| Formula | Symmetry | Theory | Formation energy per atom [eV/atom] |
|---|---|---|---|
| HoCo3B2 | P6/mmm | DFT-PBEsol | -0.58 |
| Zn₄Pt | Cmcm, orthorhombic | DFT-r2SCAN | -0.34 |
| LaCd2ZnP3 | Cmcm | DFT-PBEsol | -0.57 |
| SnHf₆Pt₇S₂₈ | R-3, rhombohedral | r2SCAN+rVV10 | -1.01 |